DFT results

Q: What does r²SCAN+rVV10 give for one Si atom on suspended monolayer hexagonal BN with a tetravacancy of one B and its three bonded neighbours (transition-state structure for through-plane transport) (remark: bonds of the sheet break open)?
A: The d_⊥ from the sheet midplane is 0.41 Å, the Bader charge on Si is 0.56 e, the on-site magnetic moment of Si within the PAW radius is 0.00 μ_B, the smallest separation between the guest silicon and any boron atom of the host sheet is 1.99 Å, the maximum displacement d_max of any atom in the sheet is 1.05 Å and the deformation energy E_def of the sheet is 5.16 eV.

Task: estimate the r²SCAN+rVV10 result for one Cd atom on free-standing monolayer 1H-MoTe2 with one Mo vacancy (where it lands) (remark: this method missed its lab check).
Answer: normal distance to the central plane of the 2D layer 4.04 Å

Q: What does r²SCAN+rVV10 give for one H atom on free-standing graphene bearing a 21.8° tilt boundary built from pentagons and heptagons (atom at the site where it lands)?
A: The d_⊥ from the sheet midplane is 1.46 Å, the Bader charge on H is 0.07 e, the on-site magnetic moment of H within the PAW radius is 0.00 μ_B, the smallest separation between the guest hydrogen and any carbon atom of the host sheet is 1.11 Å, the maximum displacement d_max of any atom in the sheet is 0.74 Å and the total magnetization is 0.00 μ_B.

Task: estimate the r²SCAN+rVV10 result for one Br atom on free-standing graphene with a single C vacancy whose 3 rim atoms are replaced by N (atom at the site where it lands).
Answer: d_⊥ from the sheet midplane 2.40 Å, Bader charge on Br -0.23 e, on-site magnetic moment of Br within the PAW radius 0.00 μ_B, smallest separation between the guest bromine and any carbon atom of the host sheet 2.18 Å, maximum displacement d_max of any atom in the sheet 0.60 Å and total magnetization 0.00 μ_B

Q: What does r²SCAN+rVV10 give for one N atom on free-standing graphene with a divacancy rebuilt as three pentagons and three heptagons (atom at the site where it lands) (remark: bonds of the sheet break open)?
A: The d_⊥ from the sheet midplane is 0.58 Å, the Bader charge on N is -1.38 e, the on-site magnetic moment of N within the PAW radius is 0.00 μ_B, the smallest separation between the guest nitrogen and any carbon atom of the host sheet is 1.30 Å, the maximum displacement d_max of any atom in the sheet is 0.67 Å and the total magnetization is 0.00 μ_B.